Calculated properties

Formula; Space group; Case; Functional; Remark; Highest phonon wavenumber at q = 0 (without LO–TO splitting) [cm⁻¹]
YPd2Al; P63/mmc; +3.38% shear strain between [11-20] and [1-100]; hybrid DFT (HSE06); without LO-TO splitting; 294
ZnCd2C3N6; C2/m; +1% biaxial strain in the (010) plane; r2SCAN+D3(BJ)-ATM; without LO-TO splitting; 2045
Ca4S3Se; P4/mmm; at 1.5 GPa; DFT (r2SCAN); without LO-TO splitting; 291
Si2GeSn; Cm; -1% uniaxial strain along [010]; PET-OMAD-S (machine-learned potential); without LO-TO splitting; 430
ordered Ge0.2Si0.8; I-4m2, #119; at 1.5 GPa; Tersoff (force field); without LO-TO splitting; 535
WSTe; F-43m; on the lattice of SnSTe; PET-OMAD-S (machine-learned potential); without LO-TO splitting; 400
Sc2GeSe; R-3m; +3.38% shear strain between [0001] and [1-100]; DFT (r2SCAN); without LO-TO splitting; 264
Bi1 Na1 S1 Se1; R3m, #160; -; DFT (PBEsol); without LO-TO splitting; 223
Hg7 S3 Te4; Imm2, #44; -; DFT (r2SCAN); without LO-TO splitting; 255
Cu1 Ga1 La1 Ni1; R3m, #160; -1.5% uniaxial strain along [1-100]; DFT (PBEsol); without LO-TO splitting; 248
As1 B4 P1 Sb2; R3m, #160; +1% uniaxial strain along [11-20]; DFT (PBEsol); without LO-TO splitting; 757
Br1 Cl3 Cs1 Mg1 Rb1; I4mm, #107; +3% biaxial strain in the (001) plane, other dimensions held; hybrid DFT (HSE06); without LO-TO splitting; 283
O9 Sr3 Ti2 Zr1; P-3m1, #164; -; DFT (PBEsol); without LO-TO splitting; 845
As2 Mn2 O7; C2/m, #12; -; DFT (PBEsol); "not the ground state; without LO-TO splitting"; 901
As1 Ga5 P1 Sb3; R3m, #160; -; DFT (PBEsol); without LO-TO splitting; 338
InAl3N4; P3m1; -; DFT (PBEsol); without LO-TO splitting; 807
Cd1 La1 Li1 Sc1; F-43m, #216; -; PET-OMat-S (machine-learned potential); without LO-TO splitting; 265
Zn4SSe3; I-42m; +2% uniaxial strain along [001], other dimensions held; DFT (PBEsol); without LO-TO splitting; 288
ordered TiS1.5Te0.5; P3m1, #156; -; rVV10; without LO-TO splitting; 356
BaCuIn; P-6m2; -; DFT-LDA; without LO-TO splitting; 159
Ga1 Li2; Cmcm, #63; -; DFT (PBEsol); without LO-TO splitting; 422
Rb4HCl3; Cmmm; at 2 GPa; DFT (PBEsol); without LO-TO splitting; 546
Mg3RhGa2; Immm; +2% uniaxial strain along [100], other dimensions held; hybrid DFT (HSE06); "doubtful: it relaxed to a cell whose proportions differ from the given one's by over 8%; without LO-TO splitting"; 282
C1 Ge3 Pb1 Si3; Pmm2, #25; +2.4% biaxial strain in the (100) plane; DFT (PBEsol); without LO-TO splitting; 705